According to DFT (r2SCAN), monoclinic Cu5Au6Sb in P2/m has a states at the Fermi level per eV per atom of its element (Cu 3d) of 0.10, a states at the Fermi level per eV per atom of its element (Au 5d) of 0.085, a states at the Fermi level per eV per atom of its element (Sb 5s) of 0.062 and a states at the Fermi level per eV per atom of its element (Sb 5p) of 0.51. At the DFT (r2SCAN) level, CoAsTe in Pmn21 shows a states at the Fermi level per eV per atom of its element (Co 3d) of 0.25, a states at the Fermi level per eV per atom of its element (As 4s) of 0.021, a states at the Fermi level per eV per atom of its element (As 4p) of 0.079, a states at the Fermi level per eV per atom of its element (Te 5s) of 0.019 and a states at the Fermi level per eV per atom of its element (Te 5p) of 0.095.